Within r2SCAN, Sc$_4$OsGa$_3$ (space group P4/mmm) is found to have a unscreened plasma energy of free electrons of 3.34 eV, a least unscreened plasma energy over polarisations of 3.08 eV, a lowest plasmon of 14.37 eV, a sunlight absorbed by an opaque piece of 46 %, a daylight through a 10 nm film of 16 % and a width of hyperbolic range of 0.00 eV.